Calculated properties

[MACE-MPA-0+D3(BJ) (machine-learned potential)] In2Ga2Te3S (R3m): bulk modulus B = 25 GPa
[PBE] matlockite-type BaFI(100) surface, 13.8 Å thick layer: computed direct band gap = 4.141 eV